Calculated properties

According to r²SCAN, Y3PtZn3Ge2 (P-62m) has a bulk modulus of 92 GPa.
At the r²SCAN level, Ta2Ni3Rh3 (Pmmm) shows a bulk modulus of 261 GPa.
At the r2SCAN+rVV10 level, BiGe4Te5 (Immm, #71) shows a bulk modulus of 51 GPa.
According to r²SCAN, PrV2Al20 (Fd-3m) has a bulk modulus of 99 GPa.
At the r2SCAN+rVV10 level, In5Se5Br (Pmn21) shows a bulk modulus of 36 GPa.
At the r²SCAN level, Sc6GaAs2S3 (C2/m, #12) shows a bulk modulus of 91 GPa.
At the r²SCAN level, the magnesium scandium tin oxide MgSc2SnO6 (R3, #146) shows a bulk modulus of 172 GPa.
At the r²SCAN level, Eu3RuO7 (Cmcm) shows a bulk modulus of 136 GPa.
At the r²SCAN level, La4Pd12Au (Im-3m) shows a bulk modulus of 122 GPa.
According to r²SCAN, TiGeSi (Fdd2, #43) has a bulk modulus of 135 GPa.
At the r²SCAN level, V3Se4 (C2/m) shows a bulk modulus of 72 GPa.
At the r2SCAN+rVV10 level, the iron palladium oxide FePd2O6 (P-31m, #162) shows a bulk modulus of 76 GPa.
According to r²SCAN, the chromium hafnium sulfide Cr2HfS4 (C2/m, #12) has a bulk modulus of 74 GPa.
At the r2SCAN+rVV10 level, K3SmAs2S8 (C2/c, #15) shows a bulk modulus of 19 GPa.
At the r2SCAN+rVV10 level, Tl2CdGeS4 (I-42m, #121) shows a bulk modulus of 36 GPa.
At the r2SCAN+U level, the cobalt manganese chromium oxide CoMnCrO4 (P4122, #91) shows a bulk modulus of 183 GPa.
According to r2SCAN+rVV10, the barium gold gallium nitride Ba2AuGaN (P21/m, #11) has a bulk modulus of 36 GPa.
According to r²SCAN, FePt5Cu2 intermetallic (I4/mmm, #139) has a bulk modulus of 230 GPa.
At the r²SCAN level, CaMg2AsN (P4/mmm, #123) shows a bulk modulus of 83 GPa.
At the r²SCAN level, Ba2Ag5Ga5 intermetallic (Amm2, #38) shows a bulk modulus of 57 GPa.
At the r²SCAN level, YNiAl (Pnma) shows a bulk modulus of 99 GPa.
According to r²SCAN, the samarium aluminum germanide Sm2AlGe6 (C2/m, #12) has a bulk modulus of 81 GPa.
According to r²SCAN, the strontium aluminum hydride SrAl2H2 (P-3m1, #164) has a bulk modulus of 45 GPa.
At the r²SCAN level, LaPdGa intermetallic (Pnma, #62) shows a bulk modulus of 84 GPa.